{"formula": "K2Ca3Br8", "sg": "C2/m", "xc": "derived from DFT (r2SCAN)", "r²SCAN bandgap before the G₀W₀ correction [eV]": 5.33}
{"formula": "CdAg2GeSeS3", "sg": "#8", "xc": "derived from DFT (r2SCAN)", "r²SCAN bandgap before the G₀W₀ correction [eV]": 0.77}
{"formula": "Sc2Sr2O5", "sg": "#46", "xc": "derived from DFT (r2SCAN)", "r²SCAN bandgap before the G₀W₀ correction [eV]": 3.73}
{"formula": "monoclinic BaBiO3", "sg": "C2/m", "xc": "derived from DFT (r2SCAN)", "r²SCAN bandgap before the G₀W₀ correction [eV]": 0.29}
{"formula": "Hf3Sc4O12", "sg": "#2", "xc": "derived from DFT (r2SCAN)", "r²SCAN bandgap before the G₀W₀ correction [eV]": 4.78}
{"formula": "ordered AlAs0.875P0.125", "sg": "#216", "xc": "derived from DFT (r2SCAN)", "r²SCAN bandgap before the G₀W₀ correction [eV]": 1.74}
{"formula": "CuFeO3", "sg": "R-3", "xc": "DFT (r2SCAN)", "r²SCAN bandgap before the G₀W₀ correction [eV]": 0.43}
{"formula": "Bi12GeO20", "sg": "#197", "xc": "derived from DFT (r2SCAN)", "r²SCAN bandgap before the G₀W₀ correction [eV]": 2.94}
{"formula": "VMg4O5", "sg": "#12", "case": "start: r²SCAN", "xc": "DFT (r2SCAN)", "r²SCAN bandgap before the G₀W₀ correction [eV]": 2.15}
{"formula": "SnLi2Te3", "sg": "#9", "xc": "derived from DFT (r2SCAN)", "r²SCAN bandgap before the G₀W₀ correction [eV]": 1.19}
{"formula": "CuErBaSe3", "sg": "#63", "xc": "derived from DFT (r2SCAN)", "remark": "4f levels left out", "r²SCAN bandgap before the G₀W₀ correction [eV]": 1.25}
{"formula": "ordered Mg0.8Cd0.2Se", "sg": "#160", "xc": "derived from DFT (r2SCAN)", "r²SCAN bandgap before the G₀W₀ correction [eV]": 2.27}